First-principles data

According to r²SCAN ΔSCF, a Sc–Ta defect pair (Sc_{Zr}–Ta_{Zr}) in monoclinic zirconium oxide (charge 0, atom: Ta with 7 O at 1.94 to 2.24 Å, part of the defect) (remark: such values missed their lab check, which had only other elements; the frozen core may make Ta's shifts 10 to 20% too large) has a Ta 4f core-level shift with respect to Ta_Zr in the +1 charge state of -0.24 eV, an initial-state Ta 4f binding-energy shift with respect to the Ta_Zr defect with charge +1 of -0.24 eV and a final-state relaxation contribution to the Ta 4f BE shift (reference: Ta on the Zr sublattice at charge +1) of 0.00 eV. According to PBEsol ΔSCF on r²SCAN geometries, a Ta atom (bonded to 6 O at 1.87 to 2.18 Å; bonded to the added O; 3.2 Å into the amorphous Ta2O5 from the electrode's outer plane) at interstitial O (1.8 Å into the amorphous Ta2O5 from the electrode's outer plane) in a stack of amorphous Ta₂O₅ capacitor with TiN(001) electrodes and 5.2 excess O atoms per nm² (remark: atoms' shifts narrowly missed their lab check; one small model of the interface; includes a wider rearrangement of the stack; a final state screened by an electron from the metal, up to 1 eV under the poorly screened one; the shift's zero is unsure by a few tenths of an eV) has a Ta 4f XPS peak shift toward higher binding energy relative to the mean line of defect-free a-Ta₂O₅ at 3–5.5 Å from the metal of -0.18 eV, an initial-state part of the Ta 4f XPS chemical shift, measured from the mean line position 3–5.5 Å away from the metal in amorphous Ta₂O₅ with the defect absent of 0.09 eV and a final-state relaxation contribution to the Ta 4f BE shift relative to the average for atoms 3 to 5.5 Å from the metal in pristine amorphous Ta₂O₅ of -0.27 eV.